First-principles data

ZrTa3C4 (Pm-3m) | PET-OMAD-S (machine-learned potential) | bulk modulus 283 GPa
Ge4 Pd3 Pt1 (Pm, no. 6) | SevenNet-l3i5 (machine-learned potential) | bulk modulus 115 GPa
YbZrSi2 (Amm2) | MACE-MPA-0 (machine-learned potential) | bulk modulus 91 GPa
Pb2AlGa3O8 (P1) | SevenNet-l3i5 (machine-learned potential) | bulk modulus 58 GPa